First-principles data

When a neutral Zn vacancy (VZn) (site 2 of 3) in Ba₂Au₃Zn₄Al (No. 115) (40-site supercell) is calculated with optB88-vdW, the electronic density of states near the Fermi level (within about 0.4 eV) is 0.496 states/eV per atom.
We ran r2SCAN on a Ti atom occupying a Cr lattice site (TiCr) in rock-salt CrN (1-in-16 replacement) (remark: not the ground state) and found that its electronic density of states near the Fermi level (within about 0.4 eV) is 0.512 states/eV per atom, its spin polarisation in the vicinity of the Fermi level is 69.53 % and its largest atomic spin magnetic moment is 2.736 μB.
We ran PBEsol on a neutral Pt vacancy (VPt) (site 1 of 5) in NbMoPt₁₄ (No. 123) (32-site supercell) and found that its electronic density of states near the Fermi level (within about 0.4 eV) is 0.954 states/eV per atom.
We ran PBEsol on Pt (Fm-3m) and found that its electronic density of states near the Fermi level (within about 0.4 eV) is 1.507 states/eV per atom.